Calculated properties

Compound & Space group & Case & Functional & Remark & Highest-frequency Γ mode without LO–TO splitting [cm⁻¹] \\
\hline
HgZn$_{6}$S$_{7}$ & R3m, No. 160 & - & Stillinger-Weber (force field) & without LO-TO splitting & 467 \\
C$_{4}$H$_{2}$N$_{2}$O$_{4}$ & P2$_{1}$/c, No. 14 & at 1.5 GPa & r2SCAN+D3(BJ) & without LO-TO splitting & 3276 \\
ordered In$_{0.2}$Sc$_{0.8}$N & R$\bar{3}$m, No. 166 & - & PET-OMat-S (machine-learned potential) & without LO-TO splitting & 631 \\
RbNa$_{2}$Cu$_{3}$P$_{2}$ & R$\bar{3}$m, No. 166 & - & GGA-PBEsol & without LO-TO splitting & 386 \\
Pt$_{4}$Al & I4/m, No. 87 & - & PET-OMat-S (machine-learned potential) & without LO-TO splitting & 222 \\
HfSnSe$_{4}$ & P$\bar{3}$m1, No. 164 & +2% biaxial strain in the (0001) plane & rev-vdW-DF2 & without LO-TO splitting & 243 \\
Sc$_{2}$ZnAl & P4/mmm, No. 123 & - & HSE06 hybrid DFT & without LO-TO splitting & 278 \\
NaAuI$_{6}$ & P$\bar{1}$, No. 2 & - & PET-OMAD-S (machine-learned potential) & without LO-TO splitting & 183 \\